Computed values

LuZr3 (Pmm2)
functional: DFT-r2SCAN
remark: doubtful: the average over energy may be far from the value at the Fermi level itself, and can even change the other way
D(E) averaged from about 0.2 eV below to about 0.2 eV above EF: 0.808 states/eV per atom
avg. Fermi velocity vF: 2.795 10⁵ m/s

ScZrO (P4/nmm)
functional: DFT-HSE06
D(E) averaged from about 0.2 eV below to about 0.2 eV above EF: 0.558 states/eV per atom
arithmetic mean of the Voigt and Reuss shear moduli: 71.19 GPa
VRH Young's modulus: 181.3 GPa
elastic stiffness coefficient c11: 270.2 GPa
elastic stiffness coefficient c12: 68.91 GPa
elastic stiffness coefficient c13: 94.30 GPa

CaLiBi (I4/mmm)
functional: DFT-PBEsol
D(E) averaged from about 0.2 eV below to about 0.2 eV above EF: 0.303 states/eV per atom
arithmetic mean of the Voigt and Reuss shear moduli: 19.45 GPa
VRH Young's modulus: 48.76 GPa
elastic stiffness coefficient c11: 61.08 GPa
elastic stiffness coefficient c12: 29.27 GPa
elastic stiffness coefficient c13: 11.49 GPa

MnCr2CuN (P4/mmm)
functional: DFT-HSE06
D(E) averaged from about 0.2 eV below to about 0.2 eV above EF: 0.254 states/eV per atom
DOS spin polarization near EF: -68.05 %
maximum local spin moment: 3.996 Bohr magnetons

YNi4Cu (F-43m)
functional: DFT-HSE06
D(E) averaged from about 0.2 eV below to about 0.2 eV above EF: 0.452 states/eV per atom

NbPdGa (I4mm)
functional: DFT-PBEsol
D(E) averaged from about 0.2 eV below to about 0.2 eV above EF: 0.390 states/eV per atom
avg. Fermi velocity vF: 5.029 10⁵ m/s
arithmetic mean of the Voigt and Reuss shear moduli: 76.90 GPa
VRH Young's modulus: 202.9 GPa
elastic stiffness coefficient c11: 278.9 GPa
elastic stiffness coefficient c12: 124.5 GPa

TaVGa2 (Amm2), (001) biaxial strain, ε = -0.8%
functional: r2SCAN+SOC
D(E) averaged from about 0.2 eV below to about 0.2 eV above EF: 0.303 states/eV per atom
avg. Fermi velocity vF: 3.625 10⁵ m/s
strain-induced change in total energy: 1.707 meV/atom
half-trace of the in-plane stress tensor (compression negative): -2.178 GPa

V2Co (I4/mcm)
functional: rVV10
D(E) averaged from about 0.2 eV below to about 0.2 eV above EF: 1.171 states/eV per atom

Mg2RuCd (Imm2)
functional: DFT-r2SCAN
D(E) averaged from about 0.2 eV below to about 0.2 eV above EF: 0.503 states/eV per atom
avg. Fermi velocity vF: 4.474 10⁵ m/s
Drude plasma energy ħω_p averaged over directions: 4.322 eV
direction-averaged ρλ: 13.63 10⁻¹⁶ Ω m²

LaAuPdIn (R3m)
functional: mBEEF
D(E) averaged from about 0.2 eV below to about 0.2 eV above EF: 0.581 states/eV per atom
avg. Fermi velocity vF: 5.505 10⁵ m/s

WAlO4 (Cmmm), +1.2% biaxial strain in the (010) plane
functional: rSCAN
D(E) averaged from about 0.2 eV below to about 0.2 eV above EF: 0.166 states/eV per atom
strain-induced change in total energy: 5.150 meV/atom
half-trace of the in-plane stress tensor (compression negative): 7.196 GPa

Lu3SeP2 (Immm)
functional: DFT (LDA)
D(E) averaged from about 0.2 eV below to about 0.2 eV above EF: 0.230 states/eV per atom

inverse Heusler Fe2NiSi
functional: r2SCAN-L
D(E) averaged from about 0.2 eV below to about 0.2 eV above EF: 0.598 states/eV per atom
avg. Fermi velocity vF: 3.937 10⁵ m/s
DOS spin polarization near EF: -32.01 %
maximum local spin moment: 2.694 Bohr magnetons

Y2Rh2Cu (Immm)
functional: DFT-PBEsol
D(E) averaged from about 0.2 eV below to about 0.2 eV above EF: 0.557 states/eV per atom
arithmetic mean of the Voigt and Reuss shear moduli: 36.47 GPa
VRH Young's modulus: 99.40 GPa
Poisson's ratio (Hill): 0.363
speed of sound (longitudinal, polycrystalline): 4.629 km s⁻¹
transverse elastic wave velocity in the polycrystal: 2.147 km s⁻¹

YPt2Ge2 (I4/mmm)
functional: DFT-PBEsol
D(E) averaged from about 0.2 eV below to about 0.2 eV above EF: 0.547 states/eV per atom

NiCuTe (F-43m), pressure: 5 GPa
functional: LDA+SOC
D(E) averaged from about 0.2 eV below to about 0.2 eV above EF: 0.491 states/eV per atom
avg. Fermi velocity vF: 6.088 10⁵ m/s

Nb5Zn (P-62m), in the Zr5Zn lattice
functional: DFT-HSE06
D(E) averaged from about 0.2 eV below to about 0.2 eV above EF: 0.965 states/eV per atom

Sr2Pt3Sn (R-3m)
functional: DFT-r2SCAN
D(E) averaged from about 0.2 eV below to about 0.2 eV above EF: 0.470 states/eV per atom
Drude plasma energy ħω_p averaged over directions: 5.130 eV
ωp (basal plane): 4.121 eV
c-axis Drude plasma frequency: 6.708 eV
direction-averaged ρλ: 13.12 10⁻¹⁶ Ω m²
ρ0λ within the basal plane: 18.33 10⁻¹⁶ Ω m²

Heusler MgPd2In
functional: DFT-r2SCAN
D(E) averaged from about 0.2 eV below to about 0.2 eV above EF: 0.358 states/eV per atom
avg. Fermi velocity vF: 10.14 10⁵ m/s

NbMoN (P4/nmm)
functional: DFT-PBEsol
D(E) averaged from about 0.2 eV below to about 0.2 eV above EF: 0.297 states/eV per atom
arithmetic mean of the Voigt and Reuss shear moduli: 174.1 GPa
VRH Young's modulus: 440.3 GPa
elastic stiffness coefficient c11: 557.9 GPa
elastic stiffness coefficient c12: 223.2 GPa
elastic stiffness coefficient c13: 173.1 GPa

BaAuZn2 (R-3m)
functional: DFT-PBEsol
D(E) averaged from about 0.2 eV below to about 0.2 eV above EF: 0.685 states/eV per atom
avg. Fermi velocity vF: 5.165 10⁵ m/s
arithmetic mean of the Voigt and Reuss shear moduli: 16.22 GPa
VRH Young's modulus: 44.06 GPa
elastic stiffness coefficient c11: 110.2 GPa
elastic stiffness coefficient c12: 55.43 GPa

AgGaTe2 (P3m1)
functional: DFT (LDA)
D(E) averaged from about 0.2 eV below to about 0.2 eV above EF: 0.680 states/eV per atom

WSeTe (C2/m), (100) biaxial strain, ε = -1%
functional: r2SCAN+D3(BJ)
D(E) averaged from about 0.2 eV below to about 0.2 eV above EF: 0.233 states/eV per atom
strain-induced change in total energy: 3.152 meV/atom
half-trace of the in-plane stress tensor (compression negative): -2.132 GPa

Ti2VSi2Ge (Cmmm)
functional: PBEsol+SOC
D(E) averaged from about 0.2 eV below to about 0.2 eV above EF: 0.633 states/eV per atom